When tetragonal PZT 50/50 (Pb2ZrTiO6) (space group I4mm) is calculated with DFT-PBEsol, the mass density is 8.090 g/cm3, the average distance from each atom to its closest neighbor is 2.051 Å, the unit cell dimension a is 5.669 Å, the c-axis lattice parameter is 8.296 Å, the average nearest-neighbor distance around Ti (CN = 5) is 1.938 Å and the average nearest-neighbor distance around Zr (CN = 5) is 2.058 Å.
We ran DFT-PBE on the (0001) surface of hexagonal ScZn3 (space group P63/mmc) (film thickness 6.6 Å) and found that its calculated E_gap is 0.00 eV.
When monoclinic NiAgCu2 (space group P21/m) is calculated with MACE-MPA-0 (machine-learned potential), the G_VRH is 47.24 GPa, the VRH Young's modulus is 126.0 GPa, the Poisson's ratio (Hill) is 0.334, the isotropic aggregate V_P is 4.561 km/s, the shear sound speed (polycrystalline) is 2.277 km/s and the Debye temperature from elastic constants is 320.4 K.
When a Zn-for-Ga substitution in hexagonal Cu6GaSn (space group P-6m2) (1-in-6 replacement) is calculated with PET-OMAD-S (machine-learned potential), the substitutional energy is 0.15 eV.